compound  symmetry  functional  reflectance (450 nm) [%]  reflectance (550 nm) [%]  reflectance (633 nm) [%]  reflectance (650 nm) [%]
ScZr4Ni5Sn5  R3m  r2SCAN  49  45  48  49
Ti8IrSi2  C2/m  r2SCAN  50  53  54  54
Y2Ni2Zn3  C2/m  r2SCAN  53  53  56  57
Na3AuGe4  Pmmn  r2SCAN  44  41  43  43
Ag5Al4  I4/mmm  r2SCAN  67  67  74  75
Pr3Sn  Pm-3m  r2SCAN  52  59  64  64
LaNiIr2Al4  R-3m  r2SCAN  48  54  55  56
Hf5PdSn3  P63/mcm  r2SCAN  47  48  50  50
Sc3Ni2RhSn3  P-62m  r2SCAN  46  53  51  51
La4Ni5Cu2  P2/m  r2SCAN  52  53  53  53
PuIr3B2  P6/mmm  r2SCAN  46  45  49  50
ZrNb2As  Cmcm  r2SCAN  50  53  52  52
ordered Ag3Ga0.25Al0.75  P4/mmm  r2SCAN  68  78  81  81
ScRhIrZn  F-43m  r2SCAN  42  54  55  56
Ba2RhZn2  C2/m  r2SCAN  56  55  53  53
ScNi2Zn3  P6/mmm  r2SCAN  51  51  48  50